DFT results

Crystal  System  Method  Remark  Quadrupole coupling C_Q of ²H [MHz]  Field-gradient asymmetry η
low-density amorphous structure of InGaZnO₄ at 5.24 grams per cubic centimetre  H atom (neighbours In at 1.80 Å (which has 4 O), In at 2.22 Å (5 O); nearest O at 2.63 and 2.67 Å) at an O vacancy holding one H (charge +1; as H on metal; the missing O was bonded to 2 In and 2 Zn; nearest metals In at 2.0 Å, Zn at 2.2 Å, In at 2.2 Å, Zn at 2.3 Å and Ga at 3.4 Å)  HSE06 on r²SCAN geometries  such values missed their lab check, which had only other elements; a learned potential made the glass  0.048  0.26
a-InGaO (In:Ga = 3:1)  H atom (neighbours Ga at 1.68 Å (which has 4 O), In at 1.74 Å (5 O); nearest O at 2.27 and 2.39 Å) at interstitial H (charge -1; as H on metal; nearest metals Ga at 1.7 Å, In at 1.7 Å, Ga at 2.6 Å, In at 2.9 Å and In at 3.4 Å)  LAK on r²SCAN geometries  such values missed their lab check, which had only other elements; a learned potential made the glass; usually not the lowest form at this charge; includes a lasting rearrangement of the glass  0.114  0.04
a-GaZnO (Ga:Zn = 1:2)  H atom (of a hydroxyl; nearest O at 0.970 and 2.29 Å; its O has Zn at 2.00 Å (which has 4 O), Zn at 2.06 Å (4 O), Zn at 2.08 Å (4 O)) at interstitial H (charge -1; as a hydroxyl; nearest metals Zn at 2.4 Å, Ga at 2.5 Å, Zn at 2.5 Å, Zn at 2.5 Å and Ga at 3.0 Å)  LAK on r²SCAN geometries  such values missed their lab check, which had only other elements; a learned potential made the glass; metals trap two of the electrons, and in HSE06 such forms are almost never as stable as charge +1  0.287  0.04
amorphous In-Ga-Zn-O (In:Ga:Zn = 5:1:6)  H atom (neighbours Zn at 1.64 Å (which has 4 O), In at 1.85 Å (5 O), Zn at 2.09 Å (3 O); nearest O at 2.66 and 2.68 Å; H at 2.23 Å) at an O vacancy holding two H (charge 0; as two H on metals; the missing O was bonded to 1 In and 3 Zn; nearest metals Zn at 1.9 Å, Zn at 1.9 Å, In at 2.1 Å, Zn at 2.2 Å and In at 3.6 Å)  HSE06 on r²SCAN geometries  such values missed their lab check, which had only other elements; a learned potential made the glass  0.074  0.48
amorphous In-Ga-Zn-O (In:Ga:Zn = 2:1:2)  H atom (of a hydroxyl; nearest O at 0.976 and 2.31 Å; its O has Zn at 2.03 Å (which has 5 O), Zn at 2.10 Å (4 O), In at 2.23 Å (5 O)) at interstitial H (charge +1; as a hydroxyl; nearest metals Zn at 2.5 Å, Zn at 2.6 Å, In at 2.8 Å, Zn at 2.9 Å and Zn at 3.0 Å)  LAK on r²SCAN geometries  such values missed their lab check, which had only other elements; a learned potential made the glass  0.271  0.02
Ga₂O₃ (amorphous)  H atom (neighbours Ga at 1.58 Å (which has 4 O); nearest O at 2.46 and 2.58 Å) at interstitial H (charge -1; as H on metal; nearest metals Ga at 1.6 Å, Ga at 2.5 Å, Ga at 2.6 Å, Ga at 2.8 Å and Ga at 3.7 Å)  HSE06 on r²SCAN geometries  such values missed their lab check, which had only other elements; a learned potential made the glass; usually not the lowest form at this charge; includes a lasting rearrangement of the glass  0.065  0.09
amorphous In-Ga-Zn oxide (In:Ga:Zn = 1:1:2)  H atom (neighbours Zn at 1.65 Å (which has 3 O), Zn at 1.69 Å (3 O); nearest O at 2.69 and 2.83 Å) at an O vacancy holding one H (charge -1; as H on metal; the missing O was bonded to 1 In, 1 Ga and 2 Zn; nearest metals Zn at 1.9 Å, Zn at 1.9 Å, In at 2.5 Å, Ga at 2.9 Å and In at 3.4 Å)  LAK on r²SCAN geometries  such values missed their lab check, which had only other elements; a learned potential made the glass; it may ionize in a larger cell; metals trap two of the electrons, and in HSE06 such forms are almost never as stable as charge +1; includes a lasting rearrangement of the glass  0.062  0.55
amorphous In-Ga-Zn-O (In:Ga:Zn = 4:2:3)  H atom (neighbours In at 1.89 Å (which has 4 O), In at 1.90 Å (5 O); nearest O at 2.60 and 2.81 Å) at an O vacancy holding one H (charge +1; as H on metal; the missing O was bonded to 3 In and 1 Zn; nearest metals In at 2.1 Å, In at 2.3 Å, Zn at 2.4 Å, In at 2.7 Å and Zn at 3.1 Å)  HSE06 on r²SCAN geometries  such values missed their lab check, which had only other elements; a learned potential made the glass  0.070  0.10
amorphous In-Ga-Zn-O (In:Ga:Zn = 2:1:1)  H atom (neighbours Ga at 1.69 Å (which has 3 O), In at 2.03 Å (5 O); nearest O at 2.53 and 2.61 Å) at an O vacancy holding one H (charge -1; as H on metal; the missing O was bonded to 1 In and 2 Ga; nearest metals Ga at 1.8 Å, In at 2.1 Å, Ga at 2.7 Å, In at 3.2 Å and Zn at 3.3 Å)  r²SCAN  such values missed their lab check, which had only other elements; a learned potential made the glass; it may ionize in a larger cell; metals trap two of the electrons, and in HSE06 such forms are almost never as stable as charge +1; includes a lasting rearrangement of the glass  0.044  0.56
amorphous In-Ga-Zn-O (In:Ga:Zn = 3:1:2)  H atom (neighbours In at 1.79 Å (which has 4 O), In at 2.06 Å (5 O); nearest O at 2.52 and 2.55 Å) at interstitial H (charge -1; as H on metal; nearest metals In at 1.8 Å, In at 2.1 Å, Zn at 2.6 Å, Ga at 3.1 Å and In at 3.2 Å)  HSE06 on r²SCAN geometries  such values missed their lab check, which had only other elements; a learned potential made the glass; usually not the lowest form at this charge  0.056  0.31
a-InGaO (In:Ga = 1:5)  H atom (neighbours Ga at 1.53 Å (which has 3 O); nearest O at 2.38 and 2.65 Å) at interstitial H (charge -1; as H on metal; nearest metals Ga at 1.5 Å, Ga at 2.8 Å, Ga at 3.1 Å, Ga at 3.3 Å and In at 3.4 Å)  LAK on r²SCAN geometries  such values missed their lab check, which had only other elements; a learned potential made the glass; usually not the lowest form at this charge  0.085  0.05
amorphous In-Ga-Zn-O (In:Ga:Zn = 2:2:1)  H atom (of a hydroxyl; nearest O at 0.978 and 1.95 Å; its O has Zn at 2.02 Å (which has 4 O), In at 2.12 Å (5 O)) at interstitial H (charge +1; as a hydroxyl; nearest metals Zn at 2.4 Å, In at 2.4 Å, Zn at 2.6 Å, Ga at 2.7 Å and Zn at 2.9 Å)  LAK on r²SCAN geometries  such values missed their lab check, which had only other elements; a learned potential made the glass  0.253  0.12
amorphous In-Ga-Zn oxide (In:Ga:Zn = 4:1:1)  H atom (neighbours In at 2.09 Å (which has 5 O), In at 2.18 Å (5 O), In at 2.18 Å (5 O); nearest O at 2.39 and 2.59 Å) at an O vacancy holding two H (charge 0; as two H on metals; the missing O was bonded to 3 In and 1 Ga; nearest metals In at 2.2 Å, In at 2.2 Å, In at 2.2 Å, Ga at 2.3 Å and In at 3.1 Å)  HSE06 on r²SCAN geometries  such values missed their lab check, which had only other elements; a learned potential made the glass  -0.017  0.86
In₂O₃ (amorphous)  H atom (neighbours In at 1.89 Å (which has 4 O), In at 1.92 Å (4 O); nearest O at 2.69 and 2.77 Å) at an O vacancy holding two H (charge 0; as two H on metals; the missing O was bonded to 4 In; nearest metals In at 2.1 Å, In at 2.4 Å, In at 2.7 Å, In at 2.8 Å and In at 3.5 Å)  r²SCAN  such values missed their lab check, which had only other elements; a learned potential made the glass; includes a lasting rearrangement of the glass  0.049  0.51
amorphous In-Ga-Zn-O (In:Ga:Zn = 1:3:2)  H atom (neighbours Ga at 1.71 Å (which has 4 O), Zn at 1.72 Å (3 O); nearest O at 2.65 and 2.73 Å) at an O vacancy holding one H (charge +1; as H on metal; the missing O was bonded to 1 In, 1 Ga and 1 Zn; nearest metals Zn at 1.7 Å, Ga at 2.0 Å, In at 2.6 Å, Ga at 3.1 Å and Ga at 3.2 Å)  LAK on r²SCAN geometries  such values missed their lab check, which had only other elements; a learned potential made the glass  0.068  0.32
amorphous In-Ga-Zn-O (In:Ga:Zn = 3:1:1)  H atom (neighbours Zn at 1.68 Å (which has 3 O), In at 1.83 Å (5 O); nearest O at 2.66 and 2.77 Å) at an O vacancy holding one H (charge -1; as H on metal; the missing O was bonded to 3 In; nearest metals In at 1.8 Å, In at 2.0 Å, In at 2.5 Å, Zn at 2.6 Å and In at 3.6 Å)  HSE06 on r²SCAN geometries  such values missed their lab check, which had only other elements; a learned potential made the glass; metals trap two of the electrons, and in HSE06 such forms are almost never as stable as charge +1  0.079  0.15
amorphous In-Ga-Zn-O (In:Ga:Zn = 5:1:3)  H atom (neighbours Zn at 1.64 Å (which has 3 O), In at 2.33 Å (5 O); nearest O at 2.73 and 2.73 Å) at an O vacancy holding one H (charge +1; as H on metal; the missing O was bonded to 2 In and 2 Zn; nearest metals Zn at 1.7 Å, In at 2.5 Å, In at 2.7 Å, Zn at 2.8 Å and Ga at 3.1 Å)  HSE06 on r²SCAN geometries  such values missed their lab check, which had only other elements; a learned potential made the glass; includes a lasting rearrangement of the glass  0.048  0.03
amorphous In-Zn oxide (In:Zn = 5:1)  H atom (neighbours In at 1.98 Å (which has 5 O), In at 2.02 Å (5 O); nearest O at 2.46 and 2.52 Å) at interstitial H (charge -1; as H on metal; nearest metals In at 2.0 Å, In at 2.0 Å, In at 2.7 Å, In at 3.1 Å and In at 3.2 Å)  HSE06 on r²SCAN geometries  such values missed their lab check, which had only other elements; a learned potential made the glass; usually not the lowest form at this charge; includes a lasting rearrangement of the glass  0.043  0.10
amorphous In-Ga-Zn-O (In:Ga:Zn = 1:3:6)  H atom (neighbours Zn at 1.79 Å (which has 3 O), In at 1.92 Å (4 O); nearest O at 2.84 and 2.86 Å) at an O vacancy holding one H (charge +1; as H on metal; the missing O was bonded to 1 In and 2 Zn; nearest metals Zn at 1.9 Å, In at 2.1 Å, Zn at 2.4 Å, Zn at 3.0 Å and Zn at 3.0 Å)  HSE06 on r²SCAN geometries  such values missed their lab check, which had only other elements; a learned potential made the glass  0.036  0.77
a-InZnO (In:Zn = 1:3)  H atom (neighbours Zn at 1.64 Å (which has 3 O), In at 1.84 Å (5 O); nearest O at 2.56 and 2.62 Å; H at 2.17 Å) at an O vacancy holding two H (charge 0; as two H on metals; the missing O was bonded to 2 In and 2 Zn; nearest metals Zn at 1.9 Å, Zn at 2.3 Å, In at 2.4 Å, In at 2.6 Å and Zn at 2.7 Å)  HSE06 on r²SCAN geometries  such values missed their lab check, which had only other elements; a learned potential made the glass; includes a lasting rearrangement of the glass  0.079  0.23
a-GaZnO (Ga:Zn = 5:1)  H atom (neighbours Ga at 1.62 Å (which has 3 O), Ga at 1.67 Å (3 O); nearest O at 2.57 and 2.63 Å) at an O vacancy holding one H (charge +1; as H on metal; the missing O was bonded to 3 Ga; nearest metals Ga at 1.7 Å, Ga at 1.8 Å, Ga at 2.2 Å, Ga at 3.5 Å and Ga at 3.5 Å)  r²SCAN  such values missed their lab check, which had only other elements; a learned potential made the glass  0.106  0.11
amorphous In-Zn oxide (In:Zn = 1:1)  H atom (neighbours Zn at 1.65 Å (which has 4 O), Zn at 1.81 Å (4 O); nearest O at 2.47 and 2.47 Å) at interstitial H (charge -1; as H on metal; nearest metals Zn at 1.7 Å, Zn at 1.8 Å, In at 2.8 Å, Zn at 2.9 Å and Zn at 3.1 Å)  HSE06 on r²SCAN geometries  such values missed their lab check, which had only other elements; a learned potential made the glass; usually not the lowest form at this charge  0.067  0.12
amorphous In-Ga-Zn-O (In:Ga:Zn = 1:2:1)  H atom (neighbours Ga at 1.66 Å (which has 4 O), Ga at 1.75 Å (4 O); nearest O at 2.35 and 2.40 Å) at an O vacancy holding one H (charge -1; as H on metal; the missing O was bonded to 1 In, 2 Ga and 1 Zn; nearest metals Ga at 1.8 Å, In at 2.0 Å, In at 2.2 Å, Zn at 2.5 Å and In at 3.2 Å)  r²SCAN  such values missed their lab check, which had only other elements; a learned potential made the glass; the structure isn't a minimum in HSE06; metals trap two of the electrons, and in HSE06 such forms are almost never as stable as charge +1  0.089  0.12